Q: What does rigid-ion Morse (force field) give for MgCoO2 in P3m1, No. 156 (remark: not the ground state)?
A: The bulk modulus is 117 GPa.

Task: estimate the PBE+U result for Gd3Ag2ZnGa8 in Immm, No. 71.
Answer: formation energy -0.44 eV per atom

Q: What does PET-OMat-S (machine-learned potential) give for ordered Ga0.5Al0.5As0.5Sb0.5 in R3m, No. 160 ((0001) biaxial strain, ε = +1%) (remark: without LO-TO splitting)?
A: The highest zone-center phonon frequency is 343 cm⁻¹.

Q: What does WC give for Cd4CuGaO6 in P2/m, No. 10?
A: The density of states within about 0.4 eV of the Fermi level is 0.139 states/eV per atom.